Within DFT (PBEsol), Y_Ti in AgTi2 (I4/mmm) (1/18 substitution) is found to have a density of states within about 0.4 eV of the Fermi level of 0.772 states/eV per atom.
Within hybrid DFT (HSE06), N_i (q = 0) in AlGa2BN4 (P-42m) (32-atom simulation cell) is found to have a theoretical widest gap near the Fermi level of 2.675 eV, a theoretical gap between filled and empty levels of 2.675 eV, a net spin moment of the cell of 1 μB and a largest spin moment on one atom of 0.418 μB.
Within hybrid DFT (HSE06), the Fe4Mn(0001) surface (R-3m) (d_slab = 12.1 Å) (remark: doubtful: it includes the strain energy of another functional's geometry) is found to have a surface energy of 2.37 J/m2.
Ge_Al (site 1 of 2) in Al3GaIn2Sb6 (P1) (1/9 substitution) was studied in BEEF-vdW, where its theoretical widest gap near the Fermi level equals 0.219 eV and its theoretical gap between filled and empty levels equals 0.000 eV.
Nb substituting for Ni in B2 NiAl (Pm-3m) (1 in 16) was studied in DFT (PBEsol) (remark: doubtful), where its substitution energy equals 2.42 eV.
Within DFT (r2SCAN), the ZnPt5Rh4(1 0 1) surface (P4/mmm) (d_slab = 10.8 Å) is found to have a density of states within about 0.2 eV of the Fermi level of 1.421 states/eV per atom.
Fr2NiCl6 (Fm-3m) was studied in DFT (PBEsol) (remark: doubtful), where its mean electronic relative permittivity equals 3.655 and its long-wavelength refractive index (mean over directions) equals 1.912.
Within DFT (PBEsol), the AuCaSb(10-10) surface (P63mc) (d_slab = 12.1 Å) is found to have a surface energy of 0.97 J/m2.
Within optB86b-vdW, a free-standing 2D crystal of MgPSe3 (R-3) (layer count 1) is found to have an electron affinity of 3.90 eV.
Within DFT (r2SCAN), the Ca3SiO4Br2(0 1 0) surface (P-1) (d_slab = 14.6 Å) is found to have an ionization potential of 6.18 eV.
the AlCrZrC(11-20) surface (P-6m2) (d_slab = 7.7 Å) was studied in BEEF-vdW (remark: doubtful), where its work function equals 3.47 eV.
Within DFT (r2SCAN), Ca_Ba in SrBaSi (Pnma) (1/8 substitution) is found to have a lattice constant a of 8.478 Å, a lattice constant b of 5.229 Å, a lattice constant c of 9.614 Å, a mean distance from the doped site to its nearest neighbour of 3.132 Å and a change in volume per atom of -1.780 %.